Computed values

LDA gives Zr3Bi2Ga (space group Cmcm) (remark: doubtful: it includes the strain energy of another functional's geometry) an enthalpy of formation of -0.36 eV atom⁻¹.

rev-vdW-DF2 predicts that tetragonal Na₂La₂NCl₅ (space group #139) has an enthalpy of formation of -1.82 eV atom⁻¹.

GGA-PBEsol predicts that monoclinic Zr₄NiPt₃Ge₄ (space group #6) has an enthalpy of formation of -1.01 eV atom⁻¹.

GGA-PBEsol predicts that Cs2AuAs (space group Cmcm) has an enthalpy of formation of -0.49 eV atom⁻¹.

LAK gives orthorhombic CoIrPt₄ (space group #65) (remark: doubtful) an enthalpy of formation of -0.11 eV atom⁻¹.

HSE06 gives Zn3TlInSe6 (space group R3) an enthalpy of formation of -0.66 eV atom⁻¹.

PBE+U gives hexagonal Eu₃Fe₂C₆ (space group #176) an enthalpy of formation of 0.02 eV atom⁻¹.

r²SCAN predicts that BaBi2 (space group C2/m) has an enthalpy of formation of -0.72 eV atom⁻¹.

r²SCAN gives tetragonal BaAgSn₆ (space group #123) an enthalpy of formation of -0.14 eV atom⁻¹.

MACE-MPA-0 (machine-learned potential) predicts that tetragonal Co₃Pt₂Pd₂Ni (space group #115) has an enthalpy of formation of -0.02 eV atom⁻¹.

rev-vdW-DF2 gives monoclinic tungsten sulfide selenide (space group #12) (55% unlike-species pairs, C2/m ordering) an enthalpy of formation of -0.76 eV atom⁻¹.

GGA-PBEsol gives orthorhombic Sc₂Pt₃Pd₃ (space group #47) an enthalpy of formation of -0.96 eV atom⁻¹.

GGA-PBEsol predicts that trigonal SrHOCl (space group #156) has an enthalpy of formation of -2.17 eV atom⁻¹.

GGA-PBEsol predicts that RbIF (space group I4/mmm) has an enthalpy of formation of -1.88 eV atom⁻¹.

r²SCAN gives trigonal NaAlTe₂ (space group #164) an enthalpy of formation of -0.76 eV atom⁻¹.

HSE06 gives Ge9Si (space group I-4) an enthalpy of formation of 0.00 eV atom⁻¹.

PET-OMat-S (machine-learned potential) gives cubic TiRuRhB (space group #216) an enthalpy of formation of -0.33 eV atom⁻¹.

PET-OMat-S (machine-learned potential) predicts that rhombohedral Ag₅NiSn₂ (space group #160) has an enthalpy of formation of 0.03 eV atom⁻¹.

GGA-PBEsol gives rhombohedral BiVH₆ (space group #148) an enthalpy of formation of 0.45 eV atom⁻¹.

GGA-PBEsol gives Na4SrCO (space group P-6m2) an enthalpy of formation of 0.13 eV atom⁻¹.

SCAN predicts that hexagonal CaCuAs (space group #189) (remark: doubtful: it includes the strain energy of another functional's geometry) has an enthalpy of formation of -0.81 eV atom⁻¹.

BEEF-vdW predicts that monoclinic Ni₇Zn₃ (space group #12) has an enthalpy of formation of -0.14 eV atom⁻¹.

PBEsol+D3 gives Ba2BiSb3Se8 (space group Cm) (remark: doubtful: it includes the strain energy of another functional's geometry) an enthalpy of formation of -0.77 eV atom⁻¹.

r²SCAN gives tetragonal AuPbSeF (space group #129) an enthalpy of formation of -1.04 eV atom⁻¹.